Calculated properties

PBEsol+DMFT gives V₅MoN₆ in P-62m, no. 189 a theoretical band gap of 0.00 eV.
PET-OMat-S (machine-learned potential) predicts that L12 PtNi₃ in Pm-3m, no. 221 (biaxially strained by +1% in the (110) plane) (remark: without LO-TO splitting) has a top optical phonon of 251 cm⁻¹.
r2SCAN+D3(BJ) gives Cs₃BO₃ in P6₃/m, no. 176 an energy of formation of -2.07 eV per atom.
r2SCAN+D3(BJ) predicts that Ca₃AtI₅ in R3, no. 146 has a theoretical band gap of 3.88 eV.
r2SCAN gives NbMo₇ in I4/mmm, no. 139 a resistivity at 300 K of 5.4 μΩ cm.
AM05 gives In₂S₂Te in I4₁md, no. 109 a volume of 32.5 Å³ per atom.
HSE06 predicts that HgInBiSe in R3m, no. 160 has a theoretical band gap of 0.00 eV.
LDA gives ordered Ge₀.₂₅Si₀.₇₅ in Cc, no. 9 (uniaxial strain ε = +1.5% along [100]) a density of states within about 0.2 eV of the Fermi level of 0.125 states/eV per atom.
PBEsol predicts that HfSn3S8 in R-3m (on the lattice of TiSn3S8) has a theoretical smallest direct gap of 0.514 eV.
PET-OMat-S (machine-learned potential) gives NbW₂Si₆ in C222, no. 21 a lowest optical phonon at the zone centre (negative if imaginary) of 139.6 cm⁻¹.
PET-OMat-S (machine-learned potential) gives InAl3Sb3As in R3m (remark: without LO-TO splitting) a top optical phonon of 340 cm⁻¹.
TPSS predicts that CsRb2KS2 in P-4m2 (+3.6% uniaxial strain along [100]) has a theoretical smallest direct gap of 2.441 eV.
PBEsol gives TaNbZn in P4/nmm a density of states within about 0.2 eV of the Fermi level of 0.945 states/eV per atom, a Drude plasma energy (mean over directions) of 4.401 eV, a Drude plasma energy (in the basal plane) of 4.829 eV, a Drude plasma energy (along c) of 3.387 eV, a resistivity times mean free path, ρλ (mean over directions) of 10.62 10⁻¹⁶ Ω m² and a resistivity times mean free path, ρλ (in the basal plane) of 8.893 10⁻¹⁶ Ω m².
BLYP+D3 gives CaInP in P3m1, no. 156 a hole mass (harmonic mean over directions) of 0.224 m_e.
HSE06 predicts that V₃Nb₃Pt₂ in R32, no. 155 (using the Ta₃Nb₃Pt₂ cell parameters) has a density of states within about 0.2 eV of the Fermi level of 0.384 states/eV per atom, a spin polarisation near the Fermi level of -45.19 % and a largest spin moment on one atom of 1.735 μB.
vdW-DF2 predicts that YAgSe2 in P212121 has an energy of formation of -1.28 eV per atom.